Simulation summary

At the r2SCAN meta-GGA level, O-vacancy defect near the interface between Al2O3 and GaN(0001) (3.1 Å into the amorphous Al2O3 from interface 1, the Ga face, (0001), of GaN against Al2O3, at a site bonded to 3 Al) (remark: one site in one model; not converged with the cell's size; a lower structure may be missing; the same calculation in HSE06 missed its lab check) shows a U_eff (q = +1) of -0.33 eV. According to HSE06 hybrid DFT, a P atom occupying an Al lattice site in sapphire (aluminum(III) oxide) (remark: a further charge may be stable) has a most positive stable charge state of 2 e and a lowest stable charge state q of -4 e. According to RPBE + defect scattering theory, a Cl interstitial defect in copper dialuminide (I4/mcm) (remark: not checked against measurements) has an isotropic average of the dilute-limit defect resistivity per at.% of 11.4 μΩ cm per at.%. According to r2SCAN+rVV10, Ba-doped polar orthorhombic ZrO2 (Pca2₁) with Ba on 3.12% of cation sites and charge-compensating vacancies on 1.56% of O sites ((001) film at -3% biaxial strain, one quasi-random Zr31BaO63 cell, single domain, axis 1 the long one and 3 along the polarization as counted from fluorite) (remark: not checked against measurements) has a 31 component of the piezoelectric stress tensor e of -0.66 C/m², a 32 component of the piezoelectric stress tensor e of -2.30 C/m², a 15 component of the piezoelectric stress tensor e of -0.02 C/m² and a 24 component of the piezoelectric stress tensor e of 0.79 C/m². At the LAK on r2SCAN geometries level, an O atom (bonded to 1 In, 1 Ga and 1 Zn; 2.26 Å from the defect) at an O vacancy (charge +2; the missing O was bonded to 1 In and 3 Ga; nearest metals Ga at 2.2 Å, In at 2.3 Å, Ga at 2.5 Å, Ga at 2.6 Å and Ga at 3.0 Å) in amorphous phase of In-Ga-Zn-O with 1:3:2 cation stoichiometry (remark: such values missed their lab check; a learned potential made the glass) shows a ¹⁷O QCC (C_Q) of 4.46 MHz. At the r2SCAN ΔSCF on HSE06 geometries level, a Si atom (bonded to 4 O at 1.59 to 1.81 Å; 3.1 Å from the defect's centre; 5.0 Å into the amorphous SiO2 from the interface) at a Si dangling bond (backed by three O) (charge +1; 4.0 Å into the amorphous SiO2 from the interface) in a stack of SiO2 on strained Si0.75Ge0.25(110) lattice-matched in plane to Si (remark: atoms' shifts narrowly missed their lab check; one small model of the interface; atoms move off their sites; a final state kept from drawing electrons into an empty level; the frozen core made Si's shifts 12% too large in test molecules) shows a Si 2p CLS vs. the same atom with the defect absent of 1.46 eV. At the optB88-vdW//rev-vdW-DF2 level, HCN adsorbed on RhSi(011) (MnP type, b < a < c setting) with Si termination (remark: the same calculation in rev-vdW-DF2 missed its lab check on binding energies) shows a Gibbs free energy change on adsorption (harmonic) at 200 °C and 10 Pa of 0.23 eV, a Gibbs free energy change on adsorption (harmonic) at 300 °C and 10 Pa of 0.48 eV and a Gibbs free energy change on adsorption (harmonic) at 400 °C and 10 Pa of 0.73 eV. At the HSE06-D3(BJ)//r2SCAN+rVV10 level, the reaction SiH4(g) → SiH3* + H* (dissociative adsorption; SiH3 goes to the Si atom and H to the Ga atom) at the two atoms of one dimer (bare Si and bare Ga) on clean Si(001)-2×1 (2.36 nm² cell) (remark: not checked against measurements) shows a pre-reaction adsorption energy, negative when bound of -0.57 eV and a reaction energy ΔE, separated reactants → product of -1.40 eV.